Simulation summary

According to MACE-MPA-0 (machine-learned potential), a (10-10)-oriented NbMo2 surface (space group No. 164) (3.9 Å thick layer) has a surface formation energy of 2.68 J/m².